First-principles data

Calculations on Pnma Bi2S3(100) on Pnma Sb2S3(100) with r²SCAN+rVV10 yield a work of interfacial separation of 0.516 J/m^2, a closest atomic contact across the interface of 3.32 Å and an interface dipole of 0.0659 eV. With r²SCAN+rVV10, we obtain for bilayer In2Te5 (space group 15) (remark: this method failed a lab check: work of separation) an interlayer separation energy of 0.285 J/m^2.